Calculated properties

- caesium chloride, (110) slab, thickness ~14 Å, I replacing the outermost Cl atoms: PBE0+D3(BJ)-ATM ionization energy 6.0 eV
- orthorhombic strontium difluoride(010) slab (Pnma), film thickness 3.8 Å: HSE06@PBE calculated smallest direct gap 8.899 eV
- monoclinic ordered Ga<sub>0.5</sub>Al<sub>0.5</sub>N (Cm), neutral missing aluminum atom (site 1 of 2), in-plane biaxial strain of -3.6%, (100) orientation (parent hexagonal {0001}), 32-atom simulation cell, elemental phases as reference: r2SCAN+D4 (remark: doubtful: it includes the strain energy of another functional's geometry) defect formation energy 9.3 eV
- monoclinic RuNiGe<sub>2</sub>(001) slab (P2<sub>1</sub>), film thickness 14.2 Å: PBE work function 4.3 eV
- MgCdTe2 (R3m): PET-OMAD-S (machine-learned potential) energy of formation -0.6 eV/atom
- monoclinic ordered SnS<sub>0.25</sub>Se<sub>1.75</sub> (Pm): PBE+D3(BJ) lattice constant a 8.914 Å, lattice constant b 3.823 Å, lattice constant c 8.926 Å, density 5.812 g/cm³, mean distance to the nearest neighbour 2.691 Å, β of the conventional cell 95.58 °
- 8H-ZnS (P63mc), neutral S vacancy (site 1 of 4), 48-atom cell, S-rich: PBEsol defect formation energy 3.6 eV
- In2Ga3AsSb4 (Cm): PBEsol energy of formation -0.1 eV/atom
- tetragonal Na<sub>2</sub>Ta<sub>2</sub>S<sub>5</sub>O (I4/mmm): LDA energy of formation -1.3 eV/atom
- Sn2S3Se (R-3m), Br substituting for Se, 1 in 4: PBEsol+D3(BJ) (remark: doubtful: it includes the strain energy of another functional's geometry) substitution energy -0.8 eV
- Pd2Co3 (C2/m): PBEsol calculated band gap 0.0 eV
- rhombohedral ordered Hg<sub>0.5</sub>Zn<sub>0.5</sub>Te(11-20) slab (R3m), film thickness 8.9 Å: WC ionization energy 5.1 eV
- trigonal ordered Ge<sub>1.5</sub>Si<sub>1.5</sub>N<sub>4</sub> (P31c): PBEsol mean electronic relative permittivity 4.712, long-wavelength refractive index (mean over directions) 2.171
- monoclinic ordered Cd<sub>0.75</sub>Hg<sub>0.25</sub>Te(010) slab (Cm), film thickness 4.6 Å: PET-OMat-S (machine-learned potential) surface energy 0.1 J/m2
- PtCuAl4 (Cmme), (110) surface, 8.9 Å film: r2SCAN (remark: doubtful: it includes the strain energy of another functional's geometry) surface energy 1.2 J/m2
- trigonal Hf<sub>5</sub>TiN<sub>6</sub> (P-3m1): PBE bulk modulus 260 GPa
- orthorhombic ordered Na<sub>1.5</sub>Li<sub>0.5</sub>CrO<sub>4</sub> (Amm2): PET-OMAD-S (machine-learned potential) volume 13 Å³/atom
- trigonal ScInAlAs<sub>3</sub> (P3m1), neutral aluminum antisite on the arsenic site (next to 3 In and 3 Sc), 24-atom cell, chemical potentials of the pure elements: PBEsol defect formation energy 2.0 eV
- ferroelectric orthorhombic zirconium(IV) oxide(100) slab, film thickness 8.0 Å: HSE06@PBE ionization energy 8.4 eV
- NbWSe2Te2 (P-6m2), Br substituting for Se, 1 in 8: LDA density of states within about 0.4 eV of the Fermi level 0.605 states/eV per atom
- tetragonal PtRhCo<sub>4</sub>Ni<sub>2</sub>Al<sub>8</sub> (I4/mmm): PBE density 7.265 g/cm³, mean distance to the nearest neighbour 2.499 Å, lattice constant a 4.119 Å, lattice constant c 23.36 Å, mean distance from Rh to its 14 nearest neighbours 2.762 Å, mean distance from Pt to its 14 nearest neighbours 2.764 Å
- monoclinic Nb<sub>2</sub>W<sub>3</sub>Mo<sub>2</sub>(100) slab (C2/m), film thickness 9.9 Å: PBE density of states within about 0.2 eV of the Fermi level 0.761 states/eV per atom
- diantimony tritelluride, arsenic incorporated on the tellurium sublattice (6-fold site) in a sheet, with 8.33% arsenic and -2% equibiaxial strain in the sheet plane: PBE (remark: doubtful) net spin moment of the cell 0.284 μB, largest spin moment on one atom 0.043 μB
- HfPtBi (I4mm): PBE energy of formation -0.5 eV/atom
- rhombohedral Co<sub>6</sub>PdPtSi<sub>8</sub> (R3): r2SCAN+rVV10 (remark: doubtful: it includes the strain energy of another functional's geometry) energy of mixing from Co3PtSi4 and Co3PdSi4 in the R3 structure -0.331 meV/atom
- guanajuatite (dibismuth triselenide), (100) surface plane, film thickness 11.7 Å: PBE electron affinity 4.4 eV
- TiVO4, sheet: PBEsol lattice constant a 2.915 Å, lattice constant b 5.084 Å, mean distance to the nearest neighbour 1.940 Å, height between the outermost atoms 1.948 Å, mean distance from Ti to its 6 nearest neighbours 1.959 Å
- tetragonal KLiTe (P4/nmm), cadmium incorporated on the lithium sublattice, doped at 1 in 8, biaxially strained by +1.5% in the (001) plane: PBEsol substitution energy 2.2 eV
- Hf2ZrS6 (C2/m): PET-OMat-S+D3(BJ) (machine-learned potential) volume 22 Å³/atom
- MgCu2-type LuAl<sub>2</sub>, neutral missing aluminum atom, 24 atoms/cell: r2SCAN mean outward shift of the defect site's first shell of neighbours -0.050 Å, largest shift of a host atom 0.051 Å
- silicon(IV) oxide, (10-10) slab, roughly 7 angstroms thick: HSE06@PBE ionization energy 8.7 eV
- trigonal ordered GaSe<sub>0.5</sub>S<sub>0.5</sub> (P3m1), freestanding sheet, 2L: r2SCAN+D3(BJ) (remark: doubtful) electron affinity 3.9 eV